DFT results

We ran harmonic transition-state theory on rev-vdW-DF2 on the reaction Ru(chd)(CO)2* → Ru(chd)(CO)* + CO* on Ru(10-11) (chd: 1,3-cyclohexadiene) (remark: this method missed its lab check on barriers; no saddle was found on the path) and found that its log10 of the forward rate constant in s⁻¹ (200 °C) is 11.9, its log10 of the forward rate constant in s⁻¹ (300 °C) is 12.4, its log10 of the forward rate constant in s⁻¹ (400 °C) is 12.7 and its log10 of the backward rate constant in s⁻¹ (300 °C, per site at unit coverages) is 5.7. We ran harmonic transition-state theory on r²SCAN+rVV10//rev-vdW-DF2 on H loss from cyclo[C(CHCH2)CHCHCHCH]* to the surface, giving cyclo[C(CHCH)CHCHCHCH]* + H*, on Mo(110) (remark: the same calculation in rev-vdW-DF2 missed its lab check on barriers) and found that its log10 of the forward rate constant in s⁻¹ (200 °C) is 6.7, its log10 of the forward rate constant in s⁻¹ (300 °C) is 7.8, its log10 of the forward rate constant in s⁻¹ (400 °C) is 8.6 and its log10 of the backward rate constant in s⁻¹ (300 °C, per site at unit coverages) is 2.6.